Simulation summary

Zn<sub>2</sub>GeSeS<sub>3</sub> in Cm / PET-MAD-S 1.6+D3(BJ) (machine-learned potential) / lowest optical phonon at the zone centre (negative if imaginary) 92.53 cm⁻¹
MgLi<sub>2</sub>SnSSe<sub>3</sub> in Cm / DFT-PBEsol / lowest optical phonon at the zone centre (negative if imaginary) 64.89 cm⁻¹ / mean electronic relative permittivity 5.425 / long-wavelength refractive index (mean over directions) 2.329
Y<sub>2</sub>LuInO in P4/mmm, at 15 GPa / MACE-MPA-0 (machine-learned potential) / lowest optical phonon at the zone centre (negative if imaginary) 98.10 cm⁻¹
CaLaNi<sub>2</sub>Si<sub>4</sub> in Amm2 / DFT-r2SCAN / lowest optical phonon at the zone centre (negative if imaginary) 113.5 cm⁻¹
KZnP in P6<sub>3</sub>/mmc, on the lattice of RbZnP / DFT-r2SCAN / lowest optical phonon at the zone centre (negative if imaginary) 47.22 cm⁻¹
FeSi-type RuGe, -1% uniaxial strain along [111] / DFT-PBEsol / lowest optical phonon at the zone centre (negative if imaginary) 118.5 cm⁻¹
Rh2ZnGe in P4/mmm / DFT-PBEsol / lowest optical phonon at the zone centre (negative if imaginary) 99.94 cm⁻¹ / resistivity from phonons at 300 K (in the basal plane) 14.77 μΩ cm / resistivity from phonons at 300 K (along c) 19.77 μΩ cm / electron-phonon coupling constant λ 0.324 / electrons' mean free path at 300 K 11.10 nm
Ga<sub>2</sub>Al<sub>2</sub>BAs<sub>5</sub> in R3m, +1.5% biaxial strain in the (10-10) plane, other dimensions held / PET-OMat-S+D3(BJ) (machine-learned potential) / lowest optical phonon at the zone centre (negative if imaginary) 44.18 cm⁻¹
FeSi-type ruthenium monosilicide, +3% uniaxial strain along [001] / DFT-HSE06 / lowest optical phonon at the zone centre (negative if imaginary) 175.4 cm⁻¹
TaTiW<sub>8</sub> in P-1 / PET-MAD-S 1.6 (machine-learned potential) / lowest optical phonon at the zone centre (negative if imaginary) 119.1 cm⁻¹
CH2ClF in P21, at 1 GPa / r2SCAN+D3(BJ) / lowest optical phonon at the zone centre (negative if imaginary) 73.20 cm⁻¹
Ta<sub>3</sub>Ga in P4/mmm / HISS / lowest optical phonon at the zone centre (negative if imaginary) 118.2 cm⁻¹